DFT results

monoclinic Hf2InTe4 [P2/m]
functional: r2SCAN
density: 6.877 g/cm3
average nearest-neighbor distance: 2.963 angstrom
lattice constant a: 6.936 angstrom
length of lattice vector b: 3.995 angstrom
unit-cell parameter c: 8.560 angstrom
conventional-cell β: 91.21 degrees

NbCo4B2 [Cmmm], no spin
functional: BEEF-vdW
remark: doubtful: it includes the strain energy of another functional's geometry
relative energy (reference: run with ferromagnetic initial moments): 20.94 meV per Co atom

Ni6HfGe4 [P-6m2]
functional: PBEsol
bulk modulus K: 186 GPa

orthorhombic ScHf2As [Cmcm]
functional: r2SCAN
θD from elastic constants: 294.8 K